Simulation summary

1. Co₂B₃ (space group P6₃/mmc, no. 194): TPSS (remark: doubtful: it includes the strain energy of another functional's geometry) heat of formation -0.11 eV per atom
2. SnPtSe₄ (space group C2/m, no. 12): r2SCAN+rVV10 50th-percentile optical transition energy 3.118 eV